Simulation summary

r2SCAN+rVV10 shifted to the HSE06 gap predicts that PtSnF6 in C2/m has a refractive index n (λ → ∞) of 1.63, an electronic dielectric constant of 2.66, an optical constant n at 589 nm of 1.65, a birefringence Δn at long wavelengths of 0.061, a birefringence at 589 nm of 0.062 and an Abbe number (νd) of 38. r²SCAN predicts that ZnZr₆N₄ in Cmcm has a hyperbolic window width of 0.00 eV and a ⟨ε2^inter⟩ (800–2500 nm) of 37. r²SCAN predicts that CrRh₂Te₄ in C2/m has a second-order elastic constant C44 of 45.2 GPa, a second-order elastic constant C55 of 35.7 GPa, a second-order elastic constant C66 of 34.0 GPa, a second-order elastic constant C15 of -20.7 GPa, a second-order elastic constant C25 of -0.5 GPa and a second-order elastic constant C35 of -8.6 GPa. r²SCAN gives Mg2Rh3Sn in Cmmm a second-order elastic constant C11 of 265 GPa, a second-order elastic constant C12 of 77.0 GPa, a second-order elastic constant C13 of 102 GPa, a second-order elastic constant C22 of 258 GPa, a second-order elastic constant C23 of 103 GPa and a second-order elastic constant C33 of 247 GPa. r²SCAN predicts that Pd2Zn3In in P6/mmm has a density of states at the Fermi level of 0.36 per eV per atom. r²SCAN gives La₂YMg₃ in P4/mmm a ⟨ε2^inter⟩ (800–2500 nm) of 34. r²SCAN predicts that Ag₄Au₄Sn in I4/mmm has a B0 of 115 GPa. r²SCAN predicts that L12 NiPd₃ has an imaginary part of the interband dielectric function at 3 eV of 10 and an imaginary part of the interband dielectric function at 5 eV of 4.7. r2SCAN shifted to the HSE06 gap predicts that Ti₂RhIrSb₂ in Pm has a theoretical absorption threshold measured from the band-gap energy of 0.72 eV, an optical absorption edge at 10 μm⁻¹ (direct transitions only) of 2.55 eV, an optical absorption coefficient for vertical transitions at a wavelength of 589 nm of 0.21 per μm and an ideal solar cell efficiency for a 0.5 μm thick absorber with direct absorption only of 11.7 %. r²SCAN gives Rh3PdZn4 in P4/mmm an E_form of -0.50 eV/atom. r2SCAN shifted to the HSE06 gap gives Ba2Bi2O5 in P21/c an optical absorption edge at 1 μm⁻¹ (direct transitions only) of 3.17 eV, a theoretical absorption threshold measured from the band-gap energy of 0.24 eV, an optical absorption edge at 10 μm⁻¹ (direct transitions only) of 3.96 eV, an optical absorption coefficient for vertical transitions at a wavelength of 589 nm of 0.00 per μm and an ideal solar cell efficiency for a 0.5 μm thick absorber with direct absorption only of 3.1 %. r2SCAN+rVV10 predicts that K3Bi2NpS6 in C2/m has a ΔE_hull of 0.0 meV atom⁻¹, an E_coh of 3.89 eV/atom, a mass density of 4.96 g cm⁻³ and a ΔEf with SOC of -1.210 eV/atom. r²SCAN predicts that NbV2Rh in Ama2 has a second-order elastic constant C11 of 421 GPa, a second-order elastic constant C12 of 126 GPa, a second-order elastic constant C13 of 127 GPa, a second-order elastic constant C22 of 348 GPa, a second-order elastic constant C23 of 190 GPa and a second-order elastic constant C33 of 350 GPa. r²SCAN predicts that BaZn2P2 in I4/mmm has an electron effective mass of 0.29 m_e. r²SCAN predicts that Ni₉S₈ in Fm3̄m has a L* (CIELAB colour) of 80, a CIE 1976 a* coordinate of -5, a b* of 2 and a CIE 1976 a,b chroma of 6. r²SCAN predicts that Zr2NbBi in P4/mmm has an imaginary part of the interband dielectric function at 0.5 eV of 20, an imaginary part of the interband dielectric function at 0.75 eV of 31, an imaginary part of the interband dielectric function at 1 eV of 34, an imaginary part of the interband dielectric function at 1.25 eV of 31, an imaginary part of the interband dielectric function at 1.5 eV of 28 and an imaginary part of the interband dielectric function at 2 eV of 25.